DFT results

[PBEsol] monoclinic AlMoB (C2/c), point defect Pb_Al, 1 in every 10 substituted: substitution energy E_sub = 3.11 eV
[MACE-MPA-0 (machine-learned potential)] hexagonal MoNbN2 (P-6m2), point defect W_Mo, 1 in every 9 substituted: substitution energy E_sub = 0.04 eV
[LDA] CdZnSe2 (R3m), In substituting for Cd, 1 in 7 (remark: doubtful: it includes the strain energy of another functional's geometry): substitution energy E_sub = 0.84 eV
[PBE+D3(BJ)] orthorhombic Sn4ZnMgO10 (Amm2), point defect Sb_Sn (site 1 of 2), 1 in every 12 substituted (remark: doubtful: it includes the strain energy of another functional's geometry): substitution energy E_sub = 1.47 eV
[optB88-vdW] Sn3S2Se4 (P3m1), Cl substituting for Se (site 4 of 4), 1 in 16 (remark: doubtful: it includes the strain energy of another functional's geometry): substitution energy E_sub = -1.07 eV
[r2SCAN] tetragonal Al6NbTi (P4/mmm), point defect Cd_Al (next to 8 Al and 4 Nb), 1 in every 24 substituted: substitution energy E_sub = 1.56 eV
[LDA] rhombohedral silver aluminum telluride (AgAlTe2) (R-3m), point defect Bi_Te, 1 in every 14 substituted: substitution energy E_sub = 1.15 eV
[PBE+D3(BJ)] hexagonal MoNbS4 (P-6m2), point defect W_Nb, +3% biaxial strain in the (0001) plane, 1/4 doping: substitution energy E_sub = 0.74 eV
[MACE-MPA-0 (machine-learned potential)] monoclinic In5PAs4 (Cm), point defect Ge_As (site 1 of 4), 1 in every 12 substituted: substitution energy E_sub = 0.80 eV
[PBEsol] 4H-germanium, point defect Al_Ge (site 1 of 2), 1 in every 32 substituted: substitution energy E_sub = 0.31 eV
[PBE] hexagonal HfSSe (P-6m2), point defect As_Se, 1 in every 8 substituted (remark: doubtful: it includes the strain energy of another functional's geometry): substitution energy E_sub = 1.85 eV
[PBEsol] ScSi2TaO8 (I-4m2), Sb substituting for Si (site 1 of 2), 1 in 6 (remark: doubtful): substitution energy E_sub = 7.84 eV
[PBEsol] rhombohedral NiCoSi4 (R-3m), point defect Ru_Co, 1 in every 4 substituted: substitution energy E_sub = 0.97 eV
[SevenNet-0 (machine-learned potential)] trigonal MoTiTa2C2 (P3m1), point defect Nb_Ti, 1 in every 4 substituted: substitution energy E_sub = 0.43 eV
[PBE+D3(BJ)] trigonal WSSe (P-3m1), point defect P_S, 1 in every 8 substituted: substitution energy E_sub = 1.72 eV
[PBEsol] tetragonal ZrTi2CN2 (I4/mmm), point defect Fe_Ti, 1 in every 10 substituted: substitution energy E_sub = 3.91 eV
[LDA] monoclinic VTiSi4 (P2_1/m), point defect Cr_V, 1 in every 4 substituted (remark: doubtful: it includes the strain energy of another functional's geometry): substitution energy E_sub = 0.90 eV
[r2SCAN] cubic hafnium ditelluride (HfTe2) (Fd-3m), point defect Ti_Hf, 1 in every 16 substituted: substitution energy E_sub = 0.60 eV
[PBEsol] trigonal AlGaN2 (P3m1), point defect Sn_Ga (site 2 of 2), 1 in every 8 substituted: substitution energy E_sub = 3.35 eV
[r2SCAN] orthorhombic Ga3InAs4 (Amm2), point defect Sn_In, 1 in every 4 substituted (remark: doubtful): substitution energy E_sub = 1.18 eV
[MACE-MPA-0 (machine-learned potential)] tetragonal Al6WTi (P4/mmm), point defect Sc_Ti, 1 in every 4 substituted: substitution energy E_sub = 0.36 eV
[PET-OMAD-S (machine-learned potential)] monoclinic SnGeSe4 (P2/m), point defect Sb_Se (next to 2 Ge and 1 Sn), 1 in every 16 substituted (remark: doubtful: it includes the strain energy of another functional's geometry): substitution energy E_sub = 0.41 eV
[PBE] monoclinic Al6NbTa (C2/m), point defect Sn_Al (next to 8 Al, 3 Nb and 1 Ta), 1 in every 18 substituted (remark: doubtful: it includes the strain energy of another functional's geometry): substitution energy E_sub = 1.16 eV
[PET-OMAD-S (machine-learned potential)] In3P2As (P-3m1), Si substituting for P, 1 in 8: substitution energy E_sub = 0.99 eV
[r2SCAN] sodium chloride (NaCl), point defect Br_Cl, 1 in every 16 substituted: substitution energy E_sub = 0.44 eV
[PET-OMat-S (machine-learned potential)] monoclinic AlGaO3 (Cm), point defect Ge_Al (6-fold site), 1 in every 6 substituted: substitution energy E_sub = 4.74 eV
[PET-OMAD-S+D3(BJ) (machine-learned potential)] triclinic In2TeSe (P1), point defect S_Se (site 3 of 4), 1 in every 8 substituted: substitution energy E_sub = -0.26 eV
[revPBE+D3(BJ)] 4H-silicon carbide (P6_3mc), point defect Sb_Si (site 1 of 2), 1 in every 16 substituted (remark: doubtful: it includes the strain energy of another functional's geometry): substitution energy E_sub = 4.85 eV
[WC] trigonal SnHfSe4 (P-3m1), point defect I_Se (next to 3 Hf), 1 in every 16 substituted (remark: doubtful: it includes the strain energy of another functional's geometry): substitution energy E_sub = -0.01 eV
[PET-OMat-S (machine-learned potential)] ZrNi2 (Fd-3m), Ag substituting for Ni, 1 in 16: substitution energy E_sub = 1.39 eV
[LDA] monoclinic Ge2Si3 (Cm), point defect P_Si (site 4 of 6), 1 in every 18 substituted (remark: doubtful: it includes the strain energy of another functional's geometry): substitution energy E_sub = 0.26 eV
[PBE+D3(BJ)] trigonal PtSnSSe3 (P3m1), point defect P_Se (site 1 of 3), 1 in every 12 substituted: substitution energy E_sub = 0.55 eV